DFT results

Within G₀W₀@r²SCAN, Ta₂O₃Cl₃ (P4/mmm, #123) (gap: G0W0, wavelength: 444, thickness: 500) is found to have a calculated target G0W0 bandgap for the scissors-shifted spectrum of 2.64 eV.
Ta2O3Br3 (Pmmm) (gap: G0W0, wavelength: 589, thickness: 500) was studied in G₀W₀@r²SCAN, where its calculated target G0W0 bandgap for the scissors-shifted spectrum equals 2.33 eV and its calculated electronic energy gap Eg in the G0W0 approximation equals 2.33 eV.